DFT results

Formula, System, Method, Remark, Result
amorphous Si3N4 surface with 4.3 NH2 nm⁻² and 4.3 NH nm⁻², "reaction Mo(PhEt)2 → Mo(PhEt)* + PhEt (Mo(PhEt)2 = bis(ethylbenzene)molybdenum), 1.16 nm² cell, gas at 10 Pa", transition-state theory on r2SCAN+rVV10, "this method missed its lab check on sticking probabilities; a lower path may exist; an upper limit; crowded by its periodic images; from a constrained structure, not a true saddle; its edge-sharing tetrahedra may be unusually reactive; one patch of a glass that a learned potential made; the slab has a lower form; with estimated vibrations", "Arrhenius activation energy at 250 °C, relative to the adsorbed state 1.87 eV; log10 of the first-order pre-exponential factor for reaction of the adsorbed species in s⁻¹ at 250 °C 11.1; log10 of the forward rate constant from the adsorbed state (s⁻¹) at 250 °C -6.9"
"non-crystalline SiO2 with 4.1 OH nm⁻², on which O-H* + MoOF4 → O-MoOF3* + HF has taken place", "reaction MoOF3* + H2 → MoHOF2* + HF, 1.45 nm² cell, gas at 10 Pa", transition-state theory on rev-vdW-DF2//r2SCAN+rVV10, not checked against measurements; one patch of a glass that a learned potential made; the slab has a lower form, "Arrhenius activation energy at 250 °C, relative to the adsorbed state 1.72 eV; log10 of the forward rate constant from the adsorbed state (s⁻¹) at 250 °C -6.9; log k_b (base 10, backward reaction, s⁻¹) at 250 °C 10.1; log10 of the reactive sticking probability at 250 °C -19.0"
clean Ru(0001) surface, "reaction Ru(acac)2(CO)2 → Ru(acac)2(CO)* + CO* (Ru(acac)2(CO)2 = bis(acetylacetonato)dicarbonylruthenium) at a full inhibitor layer of aniline (bound by aniline → C6H6N* + ½ H2; 1.9 per nm²), 1.57 nm² cell, gas at 10 Pa", transition-state theory on r2SCAN+rVV10, not checked against measurements; with estimated vibrations, "Arrhenius activation energy at 250 °C, relative to the adsorbed state 0.25 eV; log10 of the first-order pre-exponential factor for reaction of the adsorbed species in s⁻¹ at 250 °C 13.1; log10 of the forward rate constant from the adsorbed state (s⁻¹) at 250 °C 10.7; log k_b (base 10, backward reaction, s⁻¹) at 250 °C 10.1; base-10 logarithm of the per-site forward rate in s⁻¹ at 250 °C, assuming no reverse reaction 4.1"
amorphous Al2O3 with 7.2 OH per nm², "reaction [C2H5S]* + MoCl5 → Cl* + [C2H5S]MoCl4 at a full inhibitor layer of ethanethiol (bound by EtSH + OH* → C2H5S* + H2O; 4.5 per nm²), 1.11 nm² cell, gas at 10 Pa", transition-state theory on HSE06-D3(BJ)//r2SCAN+rVV10, "not checked against measurements; from a constrained structure, not a true saddle; one patch of a glass that a learned potential made; the slab has a lower form; with estimated vibrations", "Arrhenius activation energy at 400 °C, relative to the adsorbed state 0.41 eV; log10 of the forward rate constant from the adsorbed state (s⁻¹) at 400 °C 10.1; log k_b (base 10, backward reaction, s⁻¹) at 400 °C 10.3; log10 of the reactive sticking probability at 400 °C -0.4"
amorphous HfO2 with 6.7 OH/nm², "reaction O-[C6H15Si]* + HfCp(NMe2)3 → O-Hf(C5H5)(NMe2)2* + [C6H15Si]NMe2 (HfCp(NMe2)3 = (cyclopentadienyl)tris(dimethylamido)hafnium) at a full inhibitor layer of butyl(dimethylamino)dimethylsilane (bound by SiMe2(nBu)(NMe2) + H* → SiC6H15* + C2H7N; 2.5 per nm²), 1.19 nm² cell, gas at 10 Pa", transition-state theory on optB88-vdW//r2SCAN+rVV10, "not checked against measurements; from a constrained structure, not a true saddle; one patch of a glass that a learned potential made; with estimated vibrations", "Arrhenius activation energy at 250 °C, relative to the adsorbed state 4.47 eV; log10 of the forward rate constant from the adsorbed state (s⁻¹) at 250 °C -35.0; log10 of the reactive sticking probability at 250 °C -44.9"
bare TiN(100) slab, "reaction [C2F3O2]* + MoO2Cl2 → Cl* + [C2F3O2]MoO2Cl* at a full inhibitor layer of CF3COOH (bound by CF3COOH → C2O2F3* + ½ H2; 5.6 per nm²), 1.78 nm² cell, gas at 10 Pa", transition-state theory on optB88-vdW//r2SCAN+rVV10, "not checked against measurements; from a constrained structure, not a true saddle; with estimated vibrations", "Arrhenius activation energy at 400 °C, relative to the adsorbed state 3.54 eV; log10 of the forward rate constant from the adsorbed state (s⁻¹) at 400 °C -15.9; log10 of the reactive sticking probability at 400 °C -30.8"
"W(110)-(2×1)-O (0.5 ML, threefold hollow sites)", "reaction Hf(NMe2)4 → C8H23HfN4* + H* (by C-H scission, on the surface's metal atoms; Hf(NMe2)4 = tetrakis(dimethylamido)hafnium), 1.13 nm² cell, gas at 10 Pa", transition-state theory on rev-vdW-DF2//r2SCAN+rVV10, this method missed its lab check on sticking probabilities; the adsorbed molecule has a nearly broken bond; with estimated vibrations, "Arrhenius activation energy at 250 °C, relative to the adsorbed state 0.55 eV; log10 of the forward rate constant from the adsorbed state (s⁻¹) at 250 °C 7.8"
"H-terminated Si(100)-(2×1), one H per surface dimer atom", "reaction Ru(dmbd)(CO)3 → Ru(dmbd)(CO)2* + CO (Ru(dmbd)(CO)3 = tricarbonyl(2,3-dimethylbutadiene)ruthenium), 1.18 nm² cell, gas at 10 Pa", transition-state theory on rev-vdW-DF2//r2SCAN+rVV10, this method missed its lab check on sticking probabilities; with estimated vibrations, "Arrhenius activation energy at 250 °C, relative to the adsorbed state 1.63 eV; log10 of the forward rate constant from the adsorbed state (s⁻¹) at 250 °C -1.8; log k_b (base 10, backward reaction, s⁻¹) at 250 °C 4.9; log10 of the reactive sticking probability at 250 °C -15.7"
"hydroxylated monoclinic ZrO2(-111), with 4.5 bridging OH per nm²", "reaction O-H* + HfCp2Cl2 → O-Hf(C5H5)Cl2* + CpH (HfCp2Cl2 = dichlorobis(cyclopentadienyl)hafnium), 1.33 nm² cell, gas at 10 Pa", transition-state theory on ωB97M-V//r2SCAN+rVV10, r2SCAN+rVV10 missed its lab check on sticking probabilities; a higher saddle may lie on the way; a lower path may exist; includes a rearrangement of the surface; other bonds change too; with estimated vibrations, "Arrhenius activation energy at 250 °C, relative to the adsorbed state 1.40 eV; log10 of the forward rate constant from the adsorbed state (s⁻¹) at 250 °C -1.1"
amorphous TiO2 with 4.1 OH/nm², "reaction O-H* + Ru(tmm)(CO)3 → O-Ru(CO)3(tmm·H)* (Ru(tmm)(CO)3 = tricarbonyl(trimethylenemethane)ruthenium) at a full inhibitor layer of trimethoxy(propyl)silane (bound by Si(nPr)(OMe)3 + H* → SiC5H13O2* + CH4O; 2.0 per nm²), less one molecule per cell,, 1.46 nm² cell, gas at 10 Pa", transition-state theory on rev-vdW-DF2//r2SCAN+rVV10, not checked against measurements; one patch of a glass that a learned potential made; with estimated vibrations, "Arrhenius activation energy at 250 °C, relative to the adsorbed state 1.18 eV; log10 of the forward rate constant from the adsorbed state (s⁻¹) at 250 °C 1.1; log k_b (base 10, backward reaction, s⁻¹) at 250 °C 2.5; base-10 logarithm of the per-site forward rate in s⁻¹ at 250 °C, assuming no reverse reaction -6.8"
"amorphous Si2N2O surface terminated with 1.7 NH2, 3.4 OH and 3.4 NH groups per nm²", "reaction O-H* + MoOCl4 → O-MoOCl3* + HCl, 1.18 nm² cell, gas at 10 Pa", transition-state theory on r2SCAN+rVV10, this method missed its lab check on sticking probabilities; its edge-sharing tetrahedra may be unusually reactive; one patch of a glass that a learned potential made; the slab has a lower form, "Arrhenius activation energy at 250 °C, relative to the adsorbed state 0.33 eV; log10 of the first-order pre-exponential factor for reaction of the adsorbed species in s⁻¹ at 250 °C 11.6; log10 of the forward rate constant from the adsorbed state (s⁻¹) at 250 °C 8.4; log10 of the reactive sticking probability at 250 °C 0.0"
bare Pt(111), "reaction [C2H3O2]* + MoCl5 → Cl* + [C2H3O2]MoCl4* at a full inhibitor layer of acetic acid (bound by AcOH → C2H3O2* + ½ H2; 7.2 per nm²), 1.67 nm² cell, gas at 10 Pa", transition-state theory on r2SCAN+rVV10, "not checked against measurements; an unconfirmed saddle; each molecule is taken to wait as the bound ion; the adsorbed precursor is ionized, so this holds only at about one per cell; with estimated vibrations", "Arrhenius activation energy at 400 °C, relative to the adsorbed state 2.94 eV; log10 of the first-order pre-exponential factor for reaction of the adsorbed species in s⁻¹ at 400 °C 11.9; log10 of the forward rate constant from the adsorbed state (s⁻¹) at 400 °C -10.1"
pristine Si–Co–Si trilayer-terminated CoSi2(111), "reaction MoO2Cl2 → MoO2Cl* + Cl*, 1.10 nm² cell, gas at 10 Pa", transition-state theory on optB88-vdW//r2SCAN+rVV10, r2SCAN+rVV10 missed its lab check on sticking probabilities; a higher saddle may lie on the way; other bonds change too; the adsorbed molecule has a nearly broken bond, "Arrhenius activation energy at 250 °C, relative to the adsorbed state 0.25 eV; log10 of the forward rate constant from the adsorbed state (s⁻¹) at 250 °C 10.2; base-10 logarithm of the per-site forward rate in s⁻¹ at 250 °C, assuming no reverse reaction 4.2"
clean Mo(110) surface, "reaction FC6H4NH2 → C6H5FN* + H* (by N-H scission), 1.12 nm² cell, gas at 10 Pa", transition-state theory on rev-vdW-DF2//r2SCAN+rVV10, this method missed its lab check on sticking probabilities, "Arrhenius activation energy at 250 °C, relative to the adsorbed state 0.72 eV; log10 of the forward rate constant from the adsorbed state (s⁻¹) at 250 °C 6.5; log k_b (base 10, backward reaction, s⁻¹) at 250 °C 0.8; log10 of the reactive sticking probability at 250 °C 0.0"